First-principles data

[r2SCAN] C3Hf4N2Ta2 in R-3m: mass density = 13.72 g/cc, decomposition energy ΔE_d (compound minus competing phases) = 13 meV per atom, E_coh = 8.03 eV per atom, density of states at the Fermi energy = 0.22 per eV per atom
[r2SCAN] Fe5GdTi4 in P4/mmm: mass density = 6.95 g/cc, decomposition energy ΔE_d (compound minus competing phases) = 128 meV per atom, E_coh = 4.68 eV per atom, density of states at the Fermi energy = 0.85 per eV per atom
[r2SCAN] AlLaSi2 in P-6m2: mass density = 3.98 g/cc, decomposition energy ΔE_d (compound minus competing phases) = 132 meV per atom, E_coh = 4.65 eV per atom, density of states at the Fermi energy = 0.46 per eV per atom
[r2SCAN+rVV10] Cu2RuS3 in Pmmn: mass density = 5.10 g/cc, decomposition energy ΔE_d (compound minus competing phases) = 313 meV per atom, E_coh = 4.20 eV per atom, density of states at the Fermi energy = 0.52 per eV per atom
[r2SCAN] CoSiTi2VZn in Pmmn: mass density = 5.93 g/cc, decomposition energy ΔE_d (compound minus competing phases) = 100 meV per atom, E_coh = 4.59 eV per atom, density of states at the Fermi energy = 0.59 per eV per atom
[r2SCAN+rVV10] S6Si2Zr in C2/c: mass density = 2.72 g/cc, decomposition energy ΔE_d (compound minus competing phases) = 12 meV per atom, E_coh = 4.87 eV per atom
[r2SCAN+rVV10] HoMgPS in P3m1, spin-restricted: mass density = 4.58 g/cc
[r2SCAN+rVV10] bismuth(III) sulfide (Bi2S3) in R-3m: mass density = 6.52 g/cc, decomposition energy ΔE_d (compound minus competing phases) = 33 meV per atom, E_coh = 3.29 eV per atom [lab value: Bi2S3 (Pnma): cohesive energy 1393.7 kJ/mol (298.15 K, enthalpy of atomisation at 298 K); Bi2S3 (bismuthinite, Pnma): density 6.78 g/cm³ (natural mineral)]
[r2SCAN] BN4V3 in P6_3mc: mass density = 5.72 g/cc, decomposition energy ΔE_d (compound minus competing phases) = 262 meV per atom, E_coh = 6.02 eV per atom, density of states at the Fermi energy = 0.22 per eV per atom
[r2SCAN] Ti5Fe2AlC5 in P4/mmm: mass density = 5.16 g/cc, decomposition energy ΔE_d (compound minus competing phases) = 54 meV per atom, E_coh = 6.48 eV per atom, density of states at the Fermi energy = 0.26 per eV per atom
[r2SCAN] O6RuSnY in P-31c: mass density = 5.84 g/cc, decomposition energy ΔE_d (compound minus competing phases) = 40 meV per atom, E_coh = 5.53 eV per atom
[r2SCAN+rVV10] Fe4S3 in I4/mmm: mass density = 5.31 g/cc, decomposition energy ΔE_d (compound minus competing phases) = 205 meV per atom, E_coh = 4.38 eV per atom, density of states at the Fermi energy = 0.65 per eV per atom
[r2SCAN+U] MgNiO2 in Fd-3m: mass density = 5.18 g/cc
[r2SCAN] Mg3W5Ag2 in Pmma: mass density = 11.87 g/cc, decomposition energy ΔE_d (compound minus competing phases) = 50 meV per atom, E_coh = 5.11 eV per atom, density of states at the Fermi energy = 0.34 per eV per atom
[r2SCAN] Ca3O5Zn2 in Pmn2_1: mass density = 4.21 g/cc, E_coh = 4.89 eV per atom
[r2SCAN] CaAl5P3 in P21/m: mass density = 2.42 g/cc, decomposition energy ΔE_d (compound minus competing phases) = 78 meV per atom, E_coh = 3.95 eV per atom, density of states at the Fermi energy = 0.12 per eV per atom
[r2SCAN+rVV10] CGa in P-3m1: mass density = 5.51 g/cc, decomposition energy ΔE_d (compound minus competing phases) = 574 meV per atom, E_coh = 4.80 eV per atom, density of states at the Fermi energy = 0.22 per eV per atom
[r2SCAN] YIn2N3 in Pnma: mass density = 6.20 g/cc, decomposition energy ΔE_d (compound minus competing phases) = 114 meV per atom, E_coh = 4.49 eV per atom
[r2SCAN] BNi7 in P6_3/mmc: mass density = 8.77 g/cc, decomposition energy ΔE_d (compound minus competing phases) = 129 meV per atom, E_coh = 4.84 eV per atom, density of states at the Fermi energy = 0.95 per eV per atom
[r2SCAN] Sr5GeP2 in Pnma: mass density = 3.75 g/cc, decomposition energy ΔE_d (compound minus competing phases) = 40 meV per atom, E_coh = 3.44 eV per atom
[r2SCAN] Mg2O5Sc2 in P-3: mass density = 3.72 g/cc, decomposition energy ΔE_d (compound minus competing phases) = 67 meV per atom, E_coh = 6.25 eV per atom
[r2SCAN] CaMn2Ge2H in P4/mmm: mass density = 5.23 g/cc, decomposition energy ΔE_d (compound minus competing phases) = 1 meV per atom, E_coh = 3.55 eV per atom, density of states at the Fermi energy = 0.19 per eV per atom
[r2SCAN+U] Co2FeOsO6 in R3: mass density = 7.29 g/cc, decomposition energy ΔE_d (compound minus competing phases) = 21 meV per atom
[r2SCAN+U+rVV10] K4AgCuSiF12 in I41md: mass density = 3.40 g/cc, decomposition energy ΔE_d (compound minus competing phases) = 33 meV per atom